| formula | symmetry | case | method | remark | result |
|---|---|---|---|---|---|
| alpha-Al₂O₃ | R3̄c | complex formed by an interstitial hydrogen atom and oxygen-site carbon, charge +3, C1 symmetry, local vibrational mode: the highest of 4, mainly a stretch of C-H | r²SCAN | - | harmonic vibrational frequency 3317 cm-1; harmonic frequency with the defect's H replaced by D 2427 cm-1; vibrational frequency in the harmonic approximation with the defect's C labelled as ¹³C rather than ¹²C 3308 cm-1 |
| diamond cubic Si | - | complex formed by an interstitial nitrogen atom and a substitutional germanium dopant, charge -1, C1 symmetry, local vibrational mode: the 2nd highest of 2 | HSE06 at r2SCAN's lattice | - | harmonic mode frequency ω (64-site supercell, Brillouin zone sampled at one point) 694 cm-1 |
| alpha-quartz SiO₂ | P3₂21 | complex formed by a silicon vacancy defect and silicon-site carbon, charge 0, C1 symmetry, local vibrational mode: the highest of 5, in a phonon gap | r²SCAN | its lab check passed, but had no case like this; may depend on the cell's size and k-points | harmonic vibrational frequency 1017 cm-1; vibrational frequency in the harmonic approximation with the defect's C labelled as ¹³C rather than ¹²C 1002 cm-1; harmonic frequency with ¹⁸O substituted for ¹⁶O at a nearby O site 996 cm-1 |
| gaseous SiF2Cl | - | name: chlorodifluorosilyl radical | ωB97X-D3(BJ) | - | harmonic vibrational frequency of mode 1 of 6 (ascending order) 215 cm-1; harmonic vibrational frequency of mode 2 of 6 (ascending order) 263 cm-1; harmonic vibrational frequency of mode 3 of 6 (ascending order) 352 cm-1; harmonic vibrational frequency of mode 4 of 6 (ascending order) 568 cm-1; harmonic vibrational frequency of mode 5 of 6 (ascending order) 874 cm-1; harmonic vibrational frequency of mode 6 of 6 (ascending order) 943 cm-1 |
| clean Si0.5Ge0.5(001)-2×1 | - | band of the Si-H stretch of SiH bonded to two Ge and Si (one mode per cell) at the reacting site after the step SiH2Cl2(g) → SiHCl2* + H* (at the two atoms of one dimer (bare Si and bare Si)), 2.5 nm² cell | GGA-PBEsol | the product may have lower forms | harmonic frequency 2092 cm-1 |
| gaseous PCl2⁺ | - | singlet, cation of: phosphorus dichloride | ωB97X-D3(BJ) | - | harmonic vibrational frequency of mode 1 of 3 (ascending order) 250 cm-1; harmonic vibrational frequency of mode 2 of 3 (ascending order) 644 cm-1; harmonic vibrational frequency of mode 3 of 3 (ascending order) 671 cm-1 |
| polar orthorhombic HfO₂ | Pca2₁ | complex formed by an interstitial hydrogen atom and an oxygen vacancy defect, charge +1, at a 3-fold site of O, C1 symmetry, local vibrational mode: the highest of 3 | r²SCAN | the H fills the vacancy | harmonic vibrational frequency 1311 cm-1; harmonic frequency with the defect's H replaced by D 941 cm-1 |
| β-Si3N4(0001) with 6.0 NH2 and 6.0 NH per nm² | - | band of the C-H stretch of CH3 bonded to N (the 3rd highest in wavenumber of 3 such; 3 modes per cell) at the reacting site after the step N-H* + SiMe2(NMe2)2 → N-SiMe(NMe2)2* + CH4, 1.5 nm² cell | rev-vdW-DF2 | such values missed their lab check in r2SCAN+rVV10; the product may have lower forms | intensity-weighted mean harmonic frequency 2819 cm-1 |
| hydroxylated wurtzite ZnO(10-10), with 3.0 terminal OH, 3.0 bridging OH and 3.0 H2O per nm² | - | band of the torsion of OH2 bonded to Zn (mixed with the bend of OH bonded to Zn; 4 modes per cell), 1.3 nm² cell | rev-vdW-DF2 | such values missed their lab check in r2SCAN+rVV10 | intensity-weighted mean harmonic frequency 794 cm-1 |
| GaN(0001) slab with its topmost Ga atoms present as 75% Ga–OH and 25% Ga–H₂O | - | band of the torsion of OH2 bonded to Ga (mixed with the torsion of OH bonded to Ga; the 3rd highest in wavenumber of 3 such; one mode per cell), 1.0 nm² surface cell | r2SCAN+rVV10 | the slab has an unscreened polarization field | harmonic frequency 740 cm-1; harmonic wavenumber after deuteration (H → D) 538 cm-1 |
| InGaZnO₄ | P2/m | complex formed by an interstitial hydrogen atom and a zinc vacancy defect, Ga and Zn ordered in rows, charge -1, Cs symmetry, local vibrational mode: the 3rd highest of 3, a bend or wag of H across its bond to O | PBEsol at r2SCAN's lattice | - | harmonic vibrational frequency 720 cm-1 |
| gaseous InHI⁺ | - | singlet, cation of: hydridoiodoindium | ωB97X-D3(BJ) | - | harmonic vibrational frequency of mode 1 of 4 (ascending order) 272 cm-1; harmonic vibrational frequency of mode 2 of 4 (ascending order) 418 cm-1; harmonic vibrational frequency of mode 3 of 4 (ascending order) 419 cm-1; harmonic vibrational frequency of mode 4 of 4 (ascending order) 2040 cm-1 |
| gaseous GeClI2⁻ | - | singlet, anion of: chlorodiiodogermyl radical | ωB97X-D3(BJ) | - | harmonic vibrational frequency of mode 1 of 6 (ascending order) 62 cm-1; harmonic vibrational frequency of mode 2 of 6 (ascending order) 93 cm-1; harmonic vibrational frequency of mode 3 of 6 (ascending order) 113 cm-1; harmonic vibrational frequency of mode 4 of 6 (ascending order) 203 cm-1; harmonic vibrational frequency of mode 5 of 6 (ascending order) 213 cm-1; harmonic vibrational frequency of mode 6 of 6 (ascending order) 331 cm-1 |
| hydroxylated bixbyite-type In₂O₃(111) (3.4 bridging OH nm⁻²) | - | band of the Si-O stretch of O bonded to two In and Si (one mode per cell) at the reacting site after the step O-H* + SiMe3(NMe2) → O-SiMe3* + HNMe2, 1.8 nm² surface cell | rev-vdW-DF2 | such values missed their lab check in r2SCAN+rVV10; the product may have lower forms | harmonic frequency 891 cm-1 |
| Mo(110), with half a layer of O in threefold hollows (2×1) | - | band of the antisymmetric Mo-O stretch of O bonded to three Mo (the lower in wavenumber of 2 such; 8 modes per cell), 1.1 nm² surface cell | r2SCAN+rVV10 | such values missed their lab check in r2SCAN+rVV10 | intensity-weighted mean harmonic frequency 384 cm-1 |
| ordered Hf₀.₅Zr₀.₅O₂ | Pc | interstitial hydrogen atom, polar orthorhombic phase, Hf and Zr in alternate (001) planes, charge +1, C1 symmetry, local vibrational mode: the 2nd highest of 3, a bend or wag of H across its bond to O | HSE06 at r2SCAN's lattice | - | harmonic vibrational frequency 972 cm-1 |